{"compound": "cubic AuBiCaEu", "space_group": "F-43m", "method": "r2SCAN+rVV10", "local magnetic moment on Eu [μB]": 6.88, "local magnetic moment on Bi [μB]": -0.06}
{"compound": "kotoite-type B2Mn3O6", "method": "r2SCAN+U", "K_0 [GPa]": 133}